{"formula": "ML HfSe2 atop polar ML CuBiP2Se6", "case": "√3×√3 on 1×1 cells, rotated by 30°, the polar layer strained to fit, the polar layer's dipole away from HfSe2, which lies on its side without the Cu", "xc": "rev-vdW-DF2", "remark": "not checked against measurements", "VBM energy difference ΔE_VBM (HfSe2 minus polar layer) [eV]": 0.306, "valence-band maximum (VBM) energy of HfSe2 aligned to the vacuum beneath the polar layer [eV]": -5.271, "conduction band offset of HfSe2 relative to the polar layer [eV]": -0.443, "HfSe2 CB edge vs. vacuum below the polar layer [eV]": -4.748}
{"formula": "polar α-In2Se3-type monolayer Al2Se3 covered with a monolayer of SnSe2", "case": "1×1 on 1×1 cells, the polar layer strained to fit, the polar layer's dipole away from SnSe2, which lies on its sixfold side", "xc": "HSE06 on r2SCAN+rVV10 geometries", "remark": "not checked against measurements", "VBM energy difference ΔE_VBM (SnSe2 minus polar layer) [eV]": 0.755, "valence-band maximum (VBM) energy of SnSe2 aligned to the vacuum beneath the polar layer [eV]": -4.608, "conduction band offset of SnSe2 relative to the polar layer [eV]": -0.274, "SnSe2 CB edge vs. vacuum below the polar layer [eV]": -3.124}
{"formula": "polar α-In2Se3-type monolayer Al2Se3 covered with a monolayer of ZrSe2", "case": "1×1 on 1×1 cells, the polar layer strained to fit, the polar layer's dipole towards ZrSe2, which lies on its fourfold side", "xc": "rev-vdW-DF2 with spin-orbit coupling", "remark": "not checked against measurements; rough, as the gap is nearly or fully closed", "VBM energy difference ΔE_VBM (ZrSe2 minus polar layer) [eV]": -0.280, "valence-band maximum (VBM) energy of ZrSe2 aligned to the vacuum beneath the polar layer [eV]": -6.856, "conduction band offset of ZrSe2 relative to the polar layer [eV]": -1.684, "ZrSe2 CB edge vs. vacuum below the polar layer [eV]": -6.606}
{"formula": "monolayer SnS2 on a polar monolayer of α-In2Se3-type Al2Se3", "case": "1×1 on 1×1 cells, the polar layer strained to fit, the polar layer's dipole away from SnS2, which lies on its sixfold side", "xc": "HSE06 on r2SCAN+rVV10 geometries", "remark": "not checked against measurements", "VBM energy difference ΔE_VBM (SnS2 minus polar layer) [eV]": -0.495, "valence-band maximum (VBM) energy of SnS2 aligned to the vacuum beneath the polar layer [eV]": -5.349, "conduction band offset of SnS2 relative to the polar layer [eV]": -0.268, "SnS2 CB edge vs. vacuum below the polar layer [eV]": -2.895}
{"formula": "monolayer H-MoTe2 on a polar monolayer of CuGaP2Se6", "case": "√3×√3 on 1×1 cells, rotated by 30°, the polar layer strained to fit, the polar layer's dipole towards H-MoTe2, which lies on its side with the Cu", "xc": "HSE06 on r2SCAN+rVV10 geometries", "remark": "not checked against measurements; the polarity is only the starting one, as the polar layer doesn't keep both", "valence band offset (H-MoTe2's edge minus the polar layer's) [eV]": 0.325, "valence band edge of H-MoTe2 relative to the vacuum below the polar layer [eV]": -5.181, "conduction band offset (H-MoTe2's edge minus the polar layer's) [eV]": 0.260, "conduction band edge of H-MoTe2 relative to the vacuum below the polar layer [eV]": -3.639}